First-principles data

r2SCAN+rVV10 run on amorphous SiO2 dried to 1.4 free OH per nm², with strained Si atoms exposed, MoO2Cl2 adsorbed on a full inhibitor layer of butanethiol (bound by BuSH → C4H9S* + H*; 0.7 per nm²), 1.45 nm² cell (remark: not checked against measurements; one patch of a glass that a learned potential made; the slab has a lower form) finished: energy of molecular adsorption, with negative values meaning bound = -0.74 eV
r2SCAN+rVV10 run on bare Pt(111) surface, HfCl4 adsorbed, 1.07 nm² cell (remark: its electronic state is in doubt) finished: energy of molecular adsorption, with negative values meaning bound = -2.01 eV
optB88-vdW//r2SCAN+rVV10 run on bare W(110), tetrakis(tert-butoxo)hafnium adsorbed on a full inhibitor layer of acetylacetone (enol) (bound by Hacac → C5H7O2* + ½ H2; 2.7 per nm²), less one molecule per cell,, 1.48 nm² cell (remark: not checked against measurements; its electronic state is in doubt) finished: energy of molecular adsorption, with negative values meaning bound = -1.30 eV
rev-vdW-DF2//r2SCAN+rVV10 run on amorphous TiO2 with 4.1 OH/nm², MoCl5 adsorbed on a full inhibitor layer of 3-hexyne (bound by hexyne + H* → C6H11*; 2.7 per nm²), 1.46 nm² cell (remark: not checked against measurements; one patch of a glass that a learned potential made) finished: energy of molecular adsorption, with negative values meaning bound = -0.66 eV
optB88-vdW//r2SCAN+rVV10 run on amorphous Al2O3 with 7.2 OH/nm², bis(ethylbenzene)molybdenum adsorbed on a full inhibitor layer of (dimethylamino)trimethylsilane (bound by SiMe3(NMe2) + H* → SiC3H9* + C2H7N; 2.7 per nm²), less one molecule per cell,, 1.11 nm² cell (remark: not checked against measurements; crowded by its periodic images; one patch of a glass that a learned potential made; the slab has a lower form) finished: energy of molecular adsorption, with negative values meaning bound = -1.29 eV
optB88-vdW//r2SCAN+rVV10 run on bare Mo(110) surface, H2O adsorbed on a full inhibitor layer of ethanol (bound by EtOH → C2H5O* + ½ H2; 5.9 per nm²), 1.54 nm² cell (remark: r2SCAN+rVV10 missed its lab check on layers' densities and losses; includes a rearrangement of the surface; the reference surface relaxed to a lower form) finished: energy of molecular adsorption, with negative values meaning bound = -0.47 eV
HSE06-D3(BJ)//r2SCAN+rVV10 run on 4H-SiC(0001) slab with every top-layer silicon atom terminated by one hydrogen atom, MoO2Cl2 adsorbed, 0.98 nm² cell (remark: not checked against measurements; on the hexagonally stacked one of this polytype's two terraces) finished: energy of molecular adsorption, with negative values meaning bound = -0.49 eV
r2SCAN+rVV10 run on bare Cu(111) surface, tetrakis(ethylmethylamido)hafnium adsorbed on a full inhibitor layer of ethanol (bound by EtOH → C2H5O* + ½ H2; 4.7 per nm²), less one molecule per cell,, 1.48 nm² cell (remark: not checked against measurements) finished: energy of molecular adsorption, with negative values meaning bound = -0.96 eV
HSE06-D3(BJ)//r2SCAN+rVV10 run on a-Si3N4 with 4.3 NH2/nm² and 4.3 NH/nm², MoCl5 adsorbed on a full inhibitor layer of CF3C2H4SH (bound by CF3C2H4SH + NH2* → C3H4SF3* + NH3; 3.4 per nm²), less one molecule per cell,, 1.16 nm² cell (remark: not checked against measurements; one patch of a glass that a learned potential made; the reference layer relaxed to a lower form; the slab has a lower form) finished: energy of molecular adsorption, with negative values meaning bound = -1.16 eV
r2SCAN+rVV10 run on amorphous HfO2 with 6.7 OH per nm², tricarbonyl(trimethylenemethane)ruthenium adsorbed on a full inhibitor layer of bis(dimethylamino)dimethylsilane (bound by SiMe2(NMe2)2 + H* → SiC4H12N* + C2H7N; 1.7 per nm²), less one molecule per cell,, 1.19 nm² cell (remark: not checked against measurements; one patch of a glass that a learned potential made) finished: energy of molecular adsorption, with negative values meaning bound = -0.92 eV
rev-vdW-DF2//r2SCAN+rVV10 run on TiN (100), bare, tetraisopropoxohafnium adsorbed, 1.78 nm² cell (remark: not checked against measurements) finished: energy of molecular adsorption, with negative values meaning bound = -3.40 eV
r2SCAN+rVV10 run on bare Ru(0001) surface, benzoic acid adsorbed, 1.01 nm² cell finished: energy of molecular adsorption, with negative values meaning bound = -3.45 eV
r2SCAN+rVV10 run on monoclinic ZrO2(-111), hydroxylated (4.5 bridging OH per nm²), MoO2Cl2 adsorbed on a full inhibitor layer of trimethoxy(propyl)silane (bound by Si(nPr)(OMe)3 + H* → SiC5H13O2* + CH4O; 2.3 per nm²), 1.33 nm² cell (remark: not checked against measurements; includes a rearrangement of the surface) finished: energy of molecular adsorption, with negative values meaning bound = -0.37 eV
optB88-vdW//r2SCAN+rVV10 run on bare Co(0001) surface, MoOF4 adsorbed, 0.84 nm² cell (remark: not checked against measurements; the adsorbed molecule has a nearly broken bond) finished: energy of molecular adsorption, with negative values meaning bound = -1.20 eV